First-principles data

mBEEF run on TaPt5 in C2/m, (010) surface, 7.8 Å film finished: work function Φ = 5.35 eV
r2SCAN+SOC run on Ag3Cu4 in R-3m, (11-20) facet, 4.1-Å-thick slab (remark: doubtful: the k-mesh, or the interpolation on it, may be too coarse) finished: work function Φ = 4.28 eV
HISS run on CeSb in Fm-3m, (110) facet, 11.1-Å-thick slab (remark: doubtful) finished: work function Φ = 3.71 eV
MS-B86bl run on TaNb2Mo3 in Amm2, (010) surface, 8.0 Å film finished: work function Φ = 3.59 eV
r²SCAN run on Sr4ZnIn, (110)-oriented film, slab thickness of about 8 Å finished: work function Φ = 2.82 eV
GGA-PBEsol run on MgHf4Zn in P4/mmm, (101) surface, 12.2 Å film finished: work function Φ = 3.44 eV
BEEF-vdW run on MoCo8 in I4/mmm, (101) facet, 12.7-Å-thick slab (remark: doubtful) finished: work function Φ = 4.74 eV
r²SCAN run on Zn2In2S5, neutral Zn vacancy (site 1 of 2) in a sheet, 36-atom cell (remark: doubtful) finished: work function Φ = 6.27 eV
r2SCAN+D3(BJ)-ATM run on Mg3YSc3 in P6_3/m, (0001) facet, 5.2-Å-thick slab finished: work function Φ = 3.61 eV
GGA-PBEsol run on ordered LaIn0.5Ga0.5 in Fm-3m, (110) facet, 13.5-Å-thick slab finished: work function Φ = 3.17 eV
GGA-PBEsol run on TiW2AgAl5 in Fmm2, (010) surface, 6.7 Å film finished: work function Φ = 4.42 eV
HSE run on VPd, (001)-oriented film, slab thickness of about 12 Å finished: work function Φ = 4.99 eV
HSE run on FeAuZn in P4/nmm, (100) facet, 11.8-Å-thick slab finished: work function Φ = 4.12 eV
GGA-PBEsol run on ZrCrB in P4/nmm, (001) surface, 6.7 Å film finished: work function Φ = 3.67 eV
HSE run on Zr4IrGa in I422, (100) facet, 16.5-Å-thick slab finished: work function Φ = 3.27 eV
HSE run on Ta4Mo in I4/m, (100) facet, 10.9-Å-thick slab finished: work function Φ = 4.03 eV
r²SCAN run on MnPt3 in P63/mmc, (0001) surface, 11.2 Å film finished: work function Φ = 5.18 eV
HSE run on Sc3RuPt2, (10-10)-oriented film, film thickness ~12 Å, {211}-oriented with respect to the parent cubic axes, Cu in place of the outermost Pt finished: work function Φ = 3.37 eV
r2SCAN+SOC run on V5Ir in Cmmm, (010) facet, 12.5-Å-thick slab finished: work function Φ = 4.78 eV
r²SCAN run on MnRhP in Pnma, (010) facet, 3.6-Å-thick slab finished: work function Φ = 4.48 eV
HSE run on FeCu2Al4 in I4/mmm, (101) facet, 3.8-Å-thick slab finished: work function Φ = 4.45 eV
DFT-LDA run on RhIn2 in Fm-3m, (111) surface, 10.9 Å film finished: work function Φ = 4.36 eV
HISS run on La3ZnAl3Si2 in P-62m, (10-10) facet, 18.7-Å-thick slab finished: work function Φ = 2.40 eV
r2SCAN+SOC run on MoRh in P4/mmm, (110) surface, 5.8 Å film finished: work function Φ = 4.51 eV
TM run on PdCo2Ta4Se12, 2D sheet finished: work function Φ = 5.09 eV
HSE03+SOC run on ordered W0.5Mo0.5Al in P4mm, (110) facet, 6.8-Å-thick slab finished: work function Φ = 4.59 eV
vdW-DF-cx run on Zr2ZnN in R-3m, (11-20) facet, 8.1-Å-thick slab finished: work function Φ = 2.68 eV
GGA-PBEsol run on HfAuIn in P-6m2, (11-20) facet, 7.0-Å-thick slab finished: work function Φ = 4.43 eV
r2SCAN+rVV10 run on Nb2Co3Sn in P63/mmc, (10-10) surface, 8.6 Å film finished: work function Φ = 4.32 eV
r²SCAN run on Ni5Cu in P4/mmm, (110) facet, 3.5-Å-thick slab finished: work function Φ = 4.93 eV
GGA-PBEsol run on NiCuAl in I4mm, (110) facet, 6.2-Å-thick slab finished: work function Φ = 4.85 eV
r2SCAN+SOC run on TiNb5 in Cmmm, (100) facet, 6.9-Å-thick slab finished: work function Φ = 4.63 eV